Calculated properties

Ni5Sn [R32], spins alternating (10-10) planes by TM → N(E) within ~0.4 eV of E<sub>F</sub> 1.515 states/eV per atom, maximum local spin moment 0.000 μB
Co<sub>2</sub>AlSn [P4/mmm], P4/mmm-ordered, unlike-pair fraction 67% by SCAN+rVV10 → N(E) within ~0.4 eV of E<sub>F</sub> 0.300 states/eV per atom, near-E<sub>F</sub> spin polarization 16.00 %, maximum local spin moment 0.840 μB
La2Ni4RhB4 [Fmmm] by AM05 → N(E) within ~0.4 eV of E<sub>F</sub> 0.574 states/eV per atom
Nb2Mo5W5 [P2/c], +1% biaxial strain in the (001) plane, other dimensions held by DFT (PBEsol) → N(E) within ~0.4 eV of E<sub>F</sub> 0.503 states/eV per atom, E<sub>strained</sub> − E<sub>unstrained</sub> 6.371 meV/atom, mean in-plane stress σ<sub>∥</sub> (positive = tensile) 6.320 GPa